When a neutral Ge atom on In's site in clean InP(001)-2×4 with mixed dimers (2.77 nm² cell) is calculated with r2SCAN+rVV10, the Bader charge of the Ge atom (in the top atomic layer) is -0.01 e, the Bader charge of the Ge atom (in the second atomic layer (a fourfold site next to one cation)) is 0.45 e, the Bader charge of the Ge atom (in the second atomic layer (a fourfold site next to two cations)) is 0.13 e, the Bader charge of the Ge atom (in the second atomic layer (a threefold site next to one cation)) is 0.26 e, the Bader charge of the Ge atom (in the fourth atomic layer) is 0.75 e and the Bader charge of the Ge atom (in the sixth atomic layer) is 0.78 e.

When Ge substituting for Ga (GeGa) in gallium antimonide (GaSb) is calculated with r2SCAN+rVV10, the Bader charge of the Ge atom (defect charge +1) is 0.03 e and the Bader charge of the Ge atom (defect charge 0) is 0.05 e.

We ran r2SCAN+rVV10 on a neutral Ge atom on Si's site in (000-1) face of 4H-SiC terminated by hydrogen (0.98 nm² cell) (remark: charges from the smooth valence density) and found that its Bader charge of the Ge atom (in the second atomic layer) is 1.51 e, its Bader charge of the Ge atom (in the fourth atomic layer) is 1.52 e and its Bader charge of the Ge atom (in the sixth atomic layer) is 1.49 e.

When Ge substituting for Te (GeTe) in zinc telluride (ZnTe) is calculated with r2SCAN+rVV10, the Bader charge of the Ge atom (defect charge +1) is -0.10 e and the Bader charge of the Ge atom (defect charge -2) is -0.47 e.